Computed values

Crystal; Symmetry; System; Functional; Remark; Result
K3BAs2; C2/c; Te-on-As substitution (Te_As), 1 of 8 replaced; LC-ωPBE; -; "total spin moment ms of the cell 1 μB; largest local spin magnetic moment μ_spin 0.239 μB"
GaAlS2Se; Cm; neutral Al vacancy, 30-atom cell; r²SCAN; doubtful; total spin moment ms of the cell 1 μB
pyrite-type PtN2; -; Ni-on-N substitution (Ni_N), 1 of 16 replaced; mBJ; -; "total spin moment ms of the cell 1 μB; largest local spin magnetic moment μ_spin 0.843 μB"
CaMoSiO5; C2/c; neutral O vacancy defect (Vac_O) (site 3 of 3), 32-site supercell; LDA; doubtful: the moment doesn't fit the electron count, so bands are partly filled on this k-mesh; "total spin moment ms of the cell 5.49 μB; largest local spin magnetic moment μ_spin 1.074 μB"
SrLa2O4; Fd-3m; Hf-on-La substitution (Hf_La), 1 of 8 replaced; optB88-vdW; doubtful: the moment doesn't fit the electron count, so bands are partly filled on this k-mesh; "total spin moment ms of the cell 0.888 μB; largest local spin magnetic moment μ_spin 0.061 μB"
YBr3; -; neutral antisite Br on the Y sublattice (Br_Y) in a sheet, 32-site supercell; r²SCAN; -; "total spin moment ms of the cell 2 μB; largest local spin magnetic moment μ_spin 0.732 μB"
Ba2LaNbO6; R-3; neutral Nb-on-Ba antisite, 30-atom cell; TASK; -; "total spin moment ms of the cell 1.008 μB; largest local spin magnetic moment μ_spin 0.750 μB"
SrCaTi2N4; P4mm; neutral Sr interstitial, 32-atom cell; GGA-PBEsol; doubtful: two programs disagree under PBEsol; total spin moment ms of the cell 0.360 μB